When monoclinic Al4 Ge1 N6 Zn1 (Cm, monoclinic) is calculated with HSE06, the calculated largest energy gap near the Fermi level is 4.341 eV and the calculated energy separation between the highest filled and lowest empty states is 4.341 eV.
When F substituting for O (next to 3 Lu) in La2LuScO6 (P-6m2) (1 in 24) is calculated with DD-r²SCANH (remark: doubtful: the cell, or its vacuum, may be too small for this result), the calculated largest energy gap near the Fermi level is 3.031 eV and the calculated energy separation between the highest filled and lowest empty states is 2.213 eV.
We ran HSE06 on Na2SrSnI6 (R3) and found that its calculated largest energy gap near the Fermi level is 3.731 eV and its calculated energy separation between the highest filled and lowest empty states is 3.731 eV.
We ran r2SCAN on ScCuSe2 (P3m1) and found that its calculated largest energy gap near the Fermi level is 0.865 eV and its calculated energy separation between the highest filled and lowest empty states is 0.865 eV.
When neutral Sc on the Hf site (Sc_{Hf}) (8-fold site) in tetragonal Hf2 Nb1 O8 Sc1 (I-4, tetragonal) (24-site supercell) is calculated with DSH (remark: doubtful: the run may have ended in a false, metastable or unconverged electronic or spin state), the calculated largest energy gap near the Fermi level is 4.580 eV, the calculated energy separation between the highest filled and lowest empty states is 0.000 eV, the cell spin magnetic moment is 0.250 μ_B and the largest local spin magnetic moment μ_spin is 0.227 μ_B.
We ran SCAN+rVV10 on neutral interstitial O (O_{i}) in orthorhombic Hf1 Ra1 S3 (Amm2, orthorhombic) (30-site supercell) and found that its calculated largest energy gap near the Fermi level is 1.113 eV and its calculated energy separation between the highest filled and lowest empty states is 1.113 eV.
We ran r2SCAN on Pb incorporated on the Ag sublattice (Pb_{Ag}) in tetragonal Ag1 Al1 Hg2 S4 (I-42m, tetragonal) (1 out of 5) and found that its calculated largest energy gap near the Fermi level is 0.923 eV and its calculated energy separation between the highest filled and lowest empty states is 0.000 eV.
When 4H-SiC (P63mc) is calculated with MGGAC, the calculated largest energy gap near the Fermi level is 2.999 eV and the calculated energy separation between the highest filled and lowest empty states is 2.999 eV. As measured, SiC (P63mc) has a band gap of 3.26 eV (4H, indirect).
We ran TASK on the neutral Ac vacancy (V_{Ac}) in rhombohedral Ac2 H4 S1 (R-3m, rhombohedral) (49-site supercell) (remark: doubtful) and found that its calculated largest energy gap near the Fermi level is 1.591 eV.
We ran HSE06 on neutral interstitial Cu (Cu_{i}) in tetragonal O5 Pb1 Sr4 (I4, tetragonal) (30-site supercell) and found that its calculated largest energy gap near the Fermi level is 1.290 eV, its calculated energy separation between the highest filled and lowest empty states is 1.096 eV, its cell spin magnetic moment is 1 μ_B and its largest local spin magnetic moment μ_spin is 0.119 μ_B.
When rhombohedral Al6 Ge5 (R-3c, rhombohedral) is calculated with HSE06, the calculated largest energy gap near the Fermi level is 0.832 eV and the calculated energy separation between the highest filled and lowest empty states is 0.832 eV.
When orthorhombic Hg1 P2 Sr2 (Cmc21, orthorhombic) is calculated with BEEF-vdW, the calculated largest energy gap near the Fermi level is 0.549 eV and the calculated energy separation between the highest filled and lowest empty states is 0.549 eV.